α-AlF3 (11-20), reaction Al(acac)2* + F* + Sn(acac)2(g) → Al(acac)3* + SnF(acac)(g) at a top Al atom (originally bonded to 5 F), simulation cell with a 1.39 nm² cross-section parallel to the surface | rev-vdW-DF2//r²SCAN+rVV10 (remark: not checked against measurements; a state may be metastable) | ΔE of ligand uptake: 0.25 eV
Ti(0001)-supported Cu6 cluster, lowest-energy geometry found, no chemical reaction with the support | DFT-PBEsol (remark: the same calculation in r2SCAN+rVV10 missed its lab check; a larger cell may hold a lower, longer shape; the program warned about an electronic state; the slab's magnetism may be an artefact) | energy required to detach a single atom from the cluster onto the bare surface as an isolated adatom: 0.28 eV
reaction Ru(hfac)* → Ru(CF3C(O)CC(CF3)O)* + H* on Ru(0001), hfac: hexafluoroacetylacetonate | harmonic transition-state theory on RPBE//rev-vdW-DF2 | log₁₀ of the forward rate constant kf (s⁻¹) at 200 °C: 11.3 | log₁₀ of the forward rate constant kf (s⁻¹) at 300 °C: 11.6 | log₁₀ of the forward rate constant kf (s⁻¹) at 400 °C: 11.9 | log10 of the backward rate constant in site⁻¹ s⁻¹ at 300 °C and unit coverages: 7.6
SiI2N(C(CH3)(NCH(CH3)2))(CH(CH3)2) adsorbate on the Ni/Si-terminated NiSi(111) slab | RPBE//rev-vdW-DF2 (remark: the same calculation in rev-vdW-DF2 missed its lab check) | formation energy relative to CH4(g), NH3(g), SiH4(g), HI(g) and H2(g): 6.97 eV
hexagonal La2O3 (space group No. 164), selenium atom occupying an oxygen lattice site, Wyckoff 1a site, coordinated by 6 La and 6 O, mean neighbour distance 2.94 Å | DD-RSH-CAM (remark: not converged with the cell's size; r2SCAN misplaces the host's 4f levels; the host's gap may be too wide) | E(0/-1) - E_VBM: 5.63 eV | E_CBM - E(0/-1): 0.65 eV
bare Mo(110), reaction C3H7Si* → C3H7* + Si* at a full inhibitor layer of trichloro(propyl)silane (bound by Si(nPr)Cl3 → SiC3H7* + 3 Cl*; 2.0 per nm²), 1.54 nm² cell | transition-state theory on optB88-vdW//r²SCAN+rVV10 (remark: r2SCAN+rVV10 missed its lab check on layers' densities and losses; other bonds change too; the product can fall back, so it assumes a further step that takes 1 s; the products may lie far above their lowest places) | lg(r_net / s⁻¹) per site, competing pathways excluded, T = 150 °C: -16.1 | lg(r_net / s⁻¹) per site, competing pathways excluded, T = 250 °C: -13.0 | lg(r_net / s⁻¹) per site, competing pathways excluded, T = 350 °C: -10.9 | lg(r_net / s⁻¹) per site, competing pathways excluded, T = 450 °C: -9.4
Si(001)-(2×1):H surface with SB steps of the nonrebonded type, bare only at the reaction site, reaction SiH2Cl2(g) → SiH2Cl* + Cl* (dissociative adsorption) at two neighbouring atoms of a step's edge (bare Si and bare Si), cell cross-section 4.73 nm² parallel to the surface | transition-state theory on rev-vdW-DF2//r²SCAN+rVV10 (remark: r2SCAN+rVV10 missed its lab check on barriers; a spin crossing wasn't calculated) | log10 k_ads→TS (k in s⁻¹) at 800 °C: 11.5 | log10 k_ads→TS (k in s⁻¹) at 1000 °C: 11.6
AlN(0001), with NH2 on three in four of the top Al atoms and NH3 on the rest, reaction N-H* + HfCp2Me2 → N-Hf(C5H5)2Me* + CH4 (HfCp2Me2 = bis(cyclopentadienyl)dimethylhafnium), 1.00 nm² cell, gas at 10 Pa | transition-state theory on optB88-vdW//r²SCAN+rVV10 (remark: r2SCAN+rVV10 missed its lab check on sticking probabilities; a higher saddle may lie on the way; an approximate top, which may be no true saddle; the polar slab has an unscreened field; the saddle may be that of another motion; with estimated vibrations) | lg(r_net / s⁻¹) per site, competing pathways excluded, T = 150 °C: -19.2 | lg(r_net / s⁻¹) per site, competing pathways excluded, T = 250 °C: -15.8 | lg(r_net / s⁻¹) per site, competing pathways excluded, T = 350 °C: -13.5 | lg(r_net / s⁻¹) per site, competing pathways excluded, T = 450 °C: -11.8
H2O/m-HfO2(-111) (clean surface), molecular adsorption, coverage 0.76 nm⁻² | HSE06-D3//r²SCAN+rVV10 (remark: at best metastable, as a reacted form is lower in r2SCAN+rVV10) | adsorption energy E_ads (negative = exothermic): -1.35 eV
quartz (SiO2) (space group No. 154), nitrogen in an interstitial position, M_tot = 1 μ_B at q = 0, M_tot = 0 μ_B at q = -1 | HISS (remark: this method missed its lab check) | E(0/-1) - E_VBM: 5.63 eV | E_CBM - E(0/-1): 3.35 eV
alpha-Al2O3, carbon–hydrogen complex (C_O–H_i), charge state +3, C1 symmetry | PBEsol at r²SCAN's lattice | d(C–H) at the defect: 1.084 angstrom
isolated neutral Te–Re diatomic system, b = 0 trajectory on the lowest electronic state found, as a function of relative translational energy | scalar-relativistic MP2 (remark: not checked against measurements; lacks spin-orbit coupling, which matters here) | minimum interatomic separation R_min in a collision at 1 eV: 1.990 angstrom | minimum interatomic separation R_min in a collision at 3 eV: 1.904 angstrom | minimum interatomic separation R_min in a collision at 10 eV: 1.736 angstrom | minimum interatomic separation R_min in a collision at 30 eV: 1.533 angstrom | minimum interatomic separation R_min in a collision at 100 eV: 1.259 angstrom